formula & symmetry & system & theory & remark & result \\
\hline
baddeleyite-type HfO$_2$ & - & Cu interstitial defect (Cu$_\text{i}$), charge +2, spin 1/2, about Ci symmetry, nucleus: Cu with 4 O at 1.90 to 1.91 Å and 2 Hf at 2.55 Å, part of the defect and with the most spin & DD-PBE0 on HSE06 geometries & - & spin density integrated over the atom's Voronoi cell 0.624 electrons \\
diamond cubic Si & - & C-vacancy complex (C$_\text{Si}$–V$_\text{Si}$), charge -1, spin 1/2, about Cs symmetry, nucleus: Si with 4 Si at 2.35 to 2.36 Å, 3.81 Å from the atom with the most spin, mean of 2 alike & DD-PBE0 on HSE06 geometries & - & spin density integrated over the atom's Voronoi cell 0.037 electrons \\
α-Al$_2$O$_3$ & R$\bar{3}$c & substitutional C on the O site (C$_\text{O}$), charge 0, spin 1, about C2 symmetry, nucleus: Al with 5 O at 1.83 to 2.06 Å and 1 C at 2.09 Å, 2.09 Å from the atom with the most spin, mean of 2 alike & r2SCAN on HSE06 geometries & - & spin density integrated over the atom's Voronoi cell 0.060 electrons \\
4H-SiC & - & O–H defect pair (O$_\text{C}$–H$_\text{i}$), 4H polytype, charge 0, spin 1/2, on the quasi-cubic site of C, about C1 symmetry, nucleus: Si with 1 H at 1.74 Å and 3 C at 1.86 to 1.89 Å, with the most spin & hybrid DFT (HSE06) & this charge is never the stable one & spin density integrated over the atom's Voronoi cell 0.304 electrons; site-projected net spin of s character (PAW sphere) 0.049 electrons; local p-channel spin population (PAW-sphere projection) 0.149 electrons; N$_d$↑ − N$_d$↓ in the atom's PAW sphere -0.001 electrons \\
low quartz (SiO$_2$) & - & C–F defect pair (C$_\text{Si}$–F$_\text{O}$), charge 0, spin 1/2, about C1 symmetry, nucleus: F with 1 Si at 1.58 Å, part of the defect, 2.85 Å from the atom with the most spin & PBEsol on HSE06 geometries & - & spin density integrated over the atom's Voronoi cell 0.004 electrons \\
beta-Si$_3$N$_4$ & - & Al–C defect pair (Al$_\text{Si}$–C$_\text{N}$), charge +1, spin 1/2, on the N site with 3 Si at a mean 1.73 Å, about C1 symmetry, nucleus: Si with 4 N at 1.70 to 1.90 Å, 2.72 Å from the atom with the most spin & hybrid DFT (HSE06) & - & spin density integrated over the atom's Voronoi cell 0.009 electrons; site-projected net spin of s character (PAW sphere) 0.002 electrons; local p-channel spin population (PAW-sphere projection) 0.004 electrons; N$_d$↑ − N$_d$↓ in the atom's PAW sphere 0.001 electrons \\
diamond-cubic Ge & Fd-3m & N on Ge's site, at the measured lattice, charge 0, spin 1/2, about C3v symmetry, nucleus: Ge with 4 Ge at 2.45 to 2.48 Å, 4.21 Å from the atom with the most spin, mean of 3 alike & hybrid DFT (HSE06) & probably depends on the cell's size; sensitive to the k-mesh & spin density integrated over the atom's Voronoi cell 0.009 electrons; site-projected net spin of s character (PAW sphere) 0.001 electrons; local p-channel spin population (PAW-sphere projection) 0.004 electrons \\
zinc blende GaAs & F$\bar{4}$3m & substitutional P on the Ga site (P$_\text{Ga}$), charge +1, spin 1/2, about C3v symmetry, nucleus: Ga with 4 As at 2.44 to 2.49 Å, 2.49 Å from the atom with the most spin, mean of 3 alike & PBEsol on HSE06 geometries & - & spin density integrated over the atom's Voronoi cell 0.005 electrons \\